{"compound": "ordered In0.25Al0.75Se", "space_group": "P6_3mc", "system": "at 1.5 GPa", "method": "HSE06+D3(BJ)", "atomic volume [Å³ per atom]": 23.8}
{"compound": "V6IrAu", "space_group": "Pm-3", "method": "MACE-MPA-0 (machine-learned potential)", "polycrystalline longitudinal elastic wave velocity vl [km s⁻¹]": 5.346, "transverse acoustic velocity vT in polycrystalline form [km s⁻¹]": 2.786, "elastic-constant Debye temperature TD [K]": 385.2}